Cu1 Ge1 Ni2 O6 (R3, #146) by r2SCAN+U => Pugh's ratio B/G 2.52, speed of sound (longitudinal) 7.20 km s⁻¹, shear wave velocity 3.67 km s⁻¹, Debye-averaged speed of sound 4.11 km s⁻¹, Debye temperature (ΘD) 579 K, minimum lattice thermal conductivity 1.8 W/(m·K)